Computed values

The neutral point defect V_Au in Sr4AuN2I (R-3m) (32-atom cell, from the pure elements) was studied in DFT-HSE06 (remark: doubtful: it includes the strain energy of another functional's geometry), where its formation energy equals 0.63 eV.
Within PET-OMat-S (machine-learned potential), the neutral point defect V_Se (site 2 of 2) in ordered BaS0.25Se0.75 (R-3m) (32-atom cell, from the pure elements) is found to have a formation energy of 4.26 eV.
Within DFT-HSE06, a neutral Sb vacancy in Ga3AlP3Sb (R3m) (32-atom cell, from the pure elements) (remark: doubtful: it includes the strain energy of another functional's geometry) is found to have a formation energy of 2.20 eV.
Within DFT-r2SCAN, the neutral point defect V_Sb (5-fold site) in titanium zinc antimonide (Ti2ZnSb3) (P-4m2) (24-atom cell, from the pure elements) is found to have a formation energy of 2.36 eV.
A neutral Pd-on-Ir antisite in IrPd3 (I4/mmm) (32-atom cell, Ir-rich) was studied in PET-OMAD-S (machine-learned potential), where its formation energy equals -0.81 eV.
Within rev-vdW-DF2, the neutral point defect Ti_Te (next to 3 Hf) in a sheet of hafnium titanium telluride (Hf2TiTe6) (27-atom cell, from the pure elements) (remark: doubtful: it includes the strain energy of another functional's geometry) is found to have a formation energy of 3.92 eV.
Within DFT-r2SCAN, a neutral In-on-Al antisite (site 1 of 2) in In3Al2Sb5 (Cm) (30-atom cell, from the pure elements) is found to have a formation energy of -0.03 eV.
Within DFT-PBEsol, a neutral Cu vacancy (6-fold site) in Hf3Cu6Ga5 (C2/m) (28-atom cell, from the pure elements) is found to have a formation energy of 0.89 eV.